compound  space group  case  functional  remark  result
molybdenum monophosphide  No. 187  freestanding 0.65 nm (11-20) film, 4 atomic layers thick, top surface covered by an ordered oxygen overlayer at 5.6 atoms nm⁻², T = 300 K, current ∥ [1-100]  RPBE on rescaled r²SCAN geometries  not checked against measurements; a lower magnetic state may have been missed; functionals differ widely on its moments; very sensitive to the Fermi level  width-normalised ballistic conductance for a chemical potential shift of -0.2 eV 2.39 G₀/nm; width-normalised ballistic conductance for a chemical potential shift of -0.1 eV 1.62 G₀/nm; width-normalised ballistic conductance for a chemical potential shift of +0.1 eV 2.49 G₀/nm; width-normalised ballistic conductance for a chemical potential shift of +0.2 eV 2.97 G₀/nm
titanium disilicide  No. 70  freestanding 2.98 nm (001) film, a shortest and c longest, 14 atomic planes, 5.1 ordered F adatoms per nm² on the top side, I ∥ [100] at 300 K  RPBE on rescaled r²SCAN geometries  not checked against measurements  width-normalised ballistic conductance for a chemical potential shift of -0.2 eV 23.7 G₀/nm; width-normalised ballistic conductance for a chemical potential shift of -0.1 eV 22.3 G₀/nm; width-normalised ballistic conductance for a chemical potential shift of +0.1 eV 19.4 G₀/nm; width-normalised ballistic conductance for a chemical potential shift of +0.2 eV 18.9 G₀/nm
diplatinum silicide  No. 139  freestanding 3.08 nm (001) film, 21 atomic planes, both outermost planes Si, [010] transport at 300 K  PBEsol on rescaled r²SCAN geometries  not checked against measurements  ballistic conductance per unit width 14.7 G₀/nm; area-specific ballistic conductance G_bal/A 0.371 ×10¹⁵ S/m²; ballistic conductance per unit area normalised by its bulk value 0.742; bulk-normalized conductivity (CRTA, same τ as bulk) 0.521
purple gold  No. 225  freestanding 0.64 nm (110) film, 3-layer slab at 300 K, current in the [1-10] direction  r2SCAN meta-GGA  not checked against measurements  ballistic conductance per unit width 5.89 G₀/nm; area-specific ballistic conductance G_bal/A 0.717 ×10¹⁵ S/m²; ballistic conductance per unit area normalised by its bulk value 1.01; bulk-normalized conductivity (CRTA, same τ as bulk) 0.798
copper dialuminide  No. 140  freestanding 4.8 nm (110) film, [001] transport at 300 K, 45-atomic-layer slab with two Al-terminated surfaces, each cleaved 1.35 Å above the underlying Al layer  r2SCAN meta-GGA  not checked against measurements  width-normalised ballistic conductance for a chemical potential shift of -0.2 eV 49.8 G₀/nm; width-normalised ballistic conductance for a chemical potential shift of -0.1 eV 51.5 G₀/nm; width-normalised ballistic conductance for a chemical potential shift of +0.1 eV 53.2 G₀/nm; width-normalised ballistic conductance for a chemical potential shift of +0.2 eV 52.6 G₀/nm
gold  No. 225  freestanding 0.71 nm (111) film, 3 atomic layers thick, top surface covered by an ordered oxygen overlayer at 6.8 atoms nm⁻², T = 300 K, current ∥ [1-21]  r2SCAN meta-GGA  not checked against measurements; partly reconstructed from the ideal cut; the adsorbed layer is unstable against desorbing as molecules  ballistic conductance per unit width 4.95 G₀/nm; area-specific ballistic conductance G_bal/A 0.536 ×10¹⁵ S/m²; ballistic conductance per unit area normalised by its bulk value 0.620; bulk-normalized conductivity (CRTA, same τ as bulk) 0.478; fraction of the adsorbate-free film's ballistic conductance along the same lattice direction 0.597
Os2Al3  No. 139  freestanding 1.1 nm (110) film, 5-layer slab at 300 K, current in the [1-1-1] direction  PBEsol on rescaled r²SCAN geometries  not checked against measurements  width-normalised ballistic conductance for a chemical potential shift of -0.2 eV 6.40 G₀/nm; width-normalised ballistic conductance for a chemical potential shift of -0.1 eV 7.34 G₀/nm; width-normalised ballistic conductance for a chemical potential shift of +0.1 eV 5.75 G₀/nm; width-normalised ballistic conductance for a chemical potential shift of +0.2 eV 5.10 G₀/nm
Al3Ir  No. 194  freestanding 0.21 nm (11-20) film, 1-atomic-layer slab, [1-100] transport direction, 300 K  RPBE on rescaled r²SCAN geometries  not checked against measurements; partly reconstructed from the ideal cut  width-normalised ballistic conductance for a chemical potential shift of -0.2 eV 1.89 G₀/nm; width-normalised ballistic conductance for a chemical potential shift of -0.1 eV 2.79 G₀/nm; width-normalised ballistic conductance for a chemical potential shift of +0.1 eV 2.00 G₀/nm; width-normalised ballistic conductance for a chemical potential shift of +0.2 eV 1.90 G₀/nm